At the PET-MAD-S 1.6 (machine-learned potential) level, Li4NbO4 [#87] (-3% uniaxial strain parallel to [100]) shows an energy relative to the unstrained cell of 2.064 meV/atom and a uniaxial stress, positive in tension of -1.982 GPa. According to DFT-r2SCAN, Al2CdGa2MgO8 [#44] (+2% uniaxial strain parallel to [100]) has an energy relative to the unstrained cell of 2.688 meV/atom and a uniaxial stress, positive in tension of 4.200 GPa. According to DFT-PBE, InN7Sc4Y2 [#160] (biaxially strained by +2% in the (11-20) plane) has an energy relative to the unstrained cell of 11.81 meV/atom and a mean in-plane stress, positive in tension of 7.379 GPa. At the DFT-PBE level, GeO4Sn [#31] (-2.4% biaxial strain in (001), no Poisson relaxation) (remark: doubtful) shows an energy relative to the unstrained cell of 20.27 meV/atom. At the MACE-MPA-0 (machine-learned potential) level, Ba2O6TiZr [#123] (-1% uniaxial strain parallel to [110]) shows an energy relative to the unstrained cell of 1.054 meV/atom and a uniaxial stress, positive in tension of -2.364 GPa. At the MACE-MPA-0 (machine-learned potential) level, Cu3Au-type NiPt3 (biaxially strained by -2.4% in the (110) plane) shows an energy relative to the unstrained cell of 17.51 meV/atom and a mean in-plane stress, positive in tension of -7.670 GPa. At the bond-order (force field) level, CdTe4Zn3 [#38] (+2.4% uniaxial strain parallel to [001]) shows an energy relative to the unstrained cell of 1.953 meV/atom and a uniaxial stress, positive in tension of 0.921 GPa. According to DFT-PBE, phenacite-type Ge3N4 (-0.8% uniaxial strain parallel to [0001]) has an energy relative to the unstrained cell of 0.897 meV/atom and a uniaxial stress, positive in tension of -2.879 GPa. According to DFT-PBE, Sb3ScSeTe2 [#160] (-3% biaxial strain in (10-10), no Poisson relaxation) has an energy relative to the unstrained cell of 19.33 meV/atom and a mean in-plane stress, positive in tension of -3.820 GPa. According to DFT-PBE, 4H-CSi (biaxially strained by +1.2% in the (0001) plane) has an energy relative to the unstrained cell of 5.267 meV/atom and a mean in-plane stress, positive in tension of 6.623 GPa. At the MACE-MPA-0 (machine-learned potential) level, Cd4SeTe3 [#156] (biaxially strained by -2% in the (0001) plane) shows an energy relative to the unstrained cell of 5.980 meV/atom and a mean in-plane stress, positive in tension of -1.395 GPa. At the GFN1-xTB (tight binding) level, Ge2PbSi16Sn [#6] (biaxially strained by +3% in the (001) plane) shows an energy relative to the unstrained cell of 16.92 meV/atom and a mean in-plane stress, positive in tension of 3.662 GPa.